Simulation summary

1. Fe4Pt15Cu (No. 123): r2SCAN density of electronic states at ε_F 0.78 per eV per atom
2. Sr2PdGa10 (I4/mmm): r2SCAN wavelength at the reflectance minimum 740 nm, reflectivity at the dip wavelength 54 %
3. Y6ZnSi2S14 (No. 143): r2SCAN energy spacing of the two uppermost valence bands 0.00 eV
4. Mg2HfPd3 (No. 65): r2SCAN mean Mg Bader volume 5.7 Å3, mean Hf Bader volume 13.4 Å3, mean Pd Bader volume 25.2 Å3
5. Li2CaOsO6 (No. 14): r2SCAN m_e* (12° from [100]) 0.60 m_e, electron effective mass along the b axis 0.76 m_e, electron mass 12° off the ab-plane normal 0.99 m_e
6. Cs2NaScSb2 (No. 72): r²SCAN+rVV10 first-order pressure coefficient of the electronic gap -9.7 meV/GPa, theoretical volumetric deformation potential of the energy gap 0.20 eV, theoretical rate of change of the minimum vertical gap with the natural logarithm of volume -0.10 eV, incompressibility K 20.3 GPa
7. MnCrVS4 (No. 8): r2SCAN manganese electric field gradient (V_zz) 1.95 ×10²¹ V/m², Mn quadrupolar asymmetry parameter η_Q 0.64, magnitude of the Mn quadrupole coupling constant 15.6 MHz, highest zero-field quadrupole resonance frequency of the Mn nuclei 4.37 MHz, chromium electric field gradient (V_zz) 2.00 ×10²¹ V/m², Cr quadrupolar asymmetry parameter η_Q 0.41
8. MnIrBr6 (No. 162): r²SCAN+U+rVV10 magnetic moment per atom 0.50 μ_B/atom
9. SrCeAsP (No. 160): r²SCAN+rVV10 electron density-of-states effective mass 20 m_e, effective density of states in the conduction band at 300 K 2.3e+21 per cm³, energy separation between the two lowest conduction bands 0.05 eV, hole mass 1.3 m_e, hole DOS mass m_dh 2.1 m_e, 300 K effective density of valence-band states N_V 7.9e+19 per cm³
10. Ca5MgTe6 (C2/m): r²SCAN+rVV10 shortest Mg–Te bond length 3.04 angstrom, shortest Ca–Te bond length 3.14 angstrom
11. Sr2SnSe3 (C2/c): r²SCAN+rVV10 theoretical energy gap 1.87 eV
12. PrPdIn2 (I4mm): r2SCAN lightness (L*) 79, CIE a* -1, b* (CIELAB color) 2, C* (CIELAB color) 2